Calculated properties

| compound | space group | case | functional | volume of the crystal at 1000 K, by ab initio dynamics [Å³ per atom] |
|---|---|---|---|---|
| rhombohedral AgTa3V2O13 | R-3c, No. 167 | temperature: 1000, phases: crystal | r2SCAN+rVV10 | 12.57 |
| Al2Cr3O12 | Pbcn | temperature: 1000, phases: crystal | r²SCAN | 11.77 |